{"compound": "rhombohedral silver metaniobate (AgNbO₃)", "space_group": "R3c", "method": "G0W0@r²SCAN (with r²SCAN's spin-orbit coupling added)", "calculated direct QP gap (G₀W₀+SOC) [eV]": 3.48, "smallest vertical gap minus band gap by single-shot GW including spin-orbit effects [eV]": 0.06}
{"compound": "monoclinic HgLi₄P₂", "space_group": "Cc", "method": "G0W0@r²SCAN (with r²SCAN's spin-orbit coupling added)", "calculated direct QP gap (G₀W₀+SOC) [eV]": 1.73, "smallest vertical gap minus band gap by single-shot GW including spin-orbit effects [eV]": 0.05}
{"compound": "orthorhombic carborundum (SiC)", "space_group": "Pbca", "method": "G0W0@r²SCAN", "calculated direct QP gap (G₀W₀+SOC) [eV]": 4.25, "smallest vertical gap minus band gap by single-shot GW including spin-orbit effects [eV]": 0.39}
{"compound": "tetragonal O₄Ra₂Zr", "space_group": "I4/mmm", "method": "G0W0@r²SCAN (with r²SCAN's spin-orbit coupling added)", "calculated direct QP gap (G₀W₀+SOC) [eV]": 5.23, "smallest vertical gap minus band gap by single-shot GW including spin-orbit effects [eV]": 0.14}
{"compound": "orthorhombic silicon monotelluride (SiTe)", "space_group": "Cmc2₁", "method": "G0W0@r²SCAN (with r²SCAN's spin-orbit coupling added)", "calculated direct QP gap (G₀W₀+SOC) [eV]": 1.32, "smallest vertical gap minus band gap by single-shot GW including spin-orbit effects [eV]": 0.19}
{"compound": "rhombohedral AlAsTeZn", "space_group": "R3m", "method": "G0W0@r²SCAN (with r²SCAN's spin-orbit coupling added)", "calculated direct QP gap (G₀W₀+SOC) [eV]": 2.04, "smallest vertical gap minus band gap by single-shot GW including spin-orbit effects [eV]": 0.00}
{"compound": "Mo2SiSe2S4", "space_group": "C2/m", "method": "G0W0@r²SCAN (with r²SCAN's spin-orbit coupling added)", "calculated direct QP gap (G₀W₀+SOC) [eV]": 1.06, "smallest vertical gap minus band gap by single-shot GW including spin-orbit effects [eV]": 0.00}
{"compound": "trigonal Bi₂S₅Sn₂", "space_group": "P-3m1", "method": "G0W0@r²SCAN (with r²SCAN's spin-orbit coupling added)", "calculated direct QP gap (G₀W₀+SOC) [eV]": 0.65, "smallest vertical gap minus band gap by single-shot GW including spin-orbit effects [eV]": 0.23}
{"compound": "orthorhombic CdMg₂S₃", "space_group": "Cmc2₁", "method": "G0W0@r²SCAN (with r²SCAN's spin-orbit coupling added)", "calculated direct QP gap (G₀W₀+SOC) [eV]": 4.40, "smallest vertical gap minus band gap by single-shot GW including spin-orbit effects [eV]": 0.00}
{"compound": "russellite bismuth tungsten oxide", "method": "G0W0@r²SCAN (with r²SCAN's spin-orbit coupling added)", "calculated direct QP gap (G₀W₀+SOC) [eV]": 3.68, "smallest vertical gap minus band gap by single-shot GW including spin-orbit effects [eV]": 0.01}
{"compound": "tetragonal GaGe₂P", "space_group": "I-42d", "method": "G0W0@r²SCAN (with r²SCAN's spin-orbit coupling added)", "calculated direct QP gap (G₀W₀+SOC) [eV]": 1.23, "smallest vertical gap minus band gap by single-shot GW including spin-orbit effects [eV]": 0.24}
{"compound": "Cs3AlBi2", "space_group": "P21/c", "method": "G0W0@r²SCAN (with r²SCAN's spin-orbit coupling added)", "calculated direct QP gap (G₀W₀+SOC) [eV]": 1.35, "smallest vertical gap minus band gap by single-shot GW including spin-orbit effects [eV]": 0.07}
{"compound": "orthorhombic Al₂MgN₄Si", "space_group": "Pmn2₁", "method": "G0W0@r²SCAN", "calculated direct QP gap (G₀W₀+SOC) [eV]": 6.56, "smallest vertical gap minus band gap by single-shot GW including spin-orbit effects [eV]": 0.16}
{"compound": "wurtzite AlN", "space_group": "P63mc", "method": "G0W0@r²SCAN", "calculated direct QP gap (G₀W₀+SOC) [eV]": 6.37, "smallest vertical gap minus band gap by single-shot GW including spin-orbit effects [eV]": 0.00}
{"compound": "pyrite-type germanium(IV) oxide", "method": "G0W0@r²SCAN (with r²SCAN's spin-orbit coupling added)", "calculated direct QP gap (G₀W₀+SOC) [eV]": 3.38, "smallest vertical gap minus band gap by single-shot GW including spin-orbit effects [eV]": 0.00}
{"compound": "Th(TeO3)2", "space_group": "P21/c", "method": "G0W0@r²SCAN (with r²SCAN's spin-orbit coupling added)", "calculated direct QP gap (G₀W₀+SOC) [eV]": 5.30, "smallest vertical gap minus band gap by single-shot GW including spin-orbit effects [eV]": 0.12}
{"compound": "rhombohedral CaMgTe₂", "space_group": "R-3m", "method": "G0W0@r²SCAN (with r²SCAN's spin-orbit coupling added)", "calculated direct QP gap (G₀W₀+SOC) [eV]": 3.79, "smallest vertical gap minus band gap by single-shot GW including spin-orbit effects [eV]": 0.77}
{"compound": "rhombohedral Mo₃O₁₂Rb₂Te", "space_group": "R3", "method": "G0W0@r²SCAN (with r²SCAN's spin-orbit coupling added)", "calculated direct QP gap (G₀W₀+SOC) [eV]": 3.69, "smallest vertical gap minus band gap by single-shot GW including spin-orbit effects [eV]": 0.00}
{"compound": "PtIn2Se4", "space_group": "I4/m", "method": "G0W0@r²SCAN (with r²SCAN's spin-orbit coupling added)", "calculated direct QP gap (G₀W₀+SOC) [eV]": 2.61, "smallest vertical gap minus band gap by single-shot GW including spin-orbit effects [eV]": 0.25}
{"compound": "orthorhombic HgIn₂SeTe₃", "space_group": "P2₁2₁2₁", "method": "G0W0@r²SCAN (with r²SCAN's spin-orbit coupling added)", "calculated direct QP gap (G₀W₀+SOC) [eV]": 0.88, "smallest vertical gap minus band gap by single-shot GW including spin-orbit effects [eV]": 0.00}
{"compound": "monoclinic aluminium orthoborate (AlBO₃)", "space_group": "C2/c", "method": "G0W0@r²SCAN", "calculated direct QP gap (G₀W₀+SOC) [eV]": 8.57, "smallest vertical gap minus band gap by single-shot GW including spin-orbit effects [eV]": 0.00}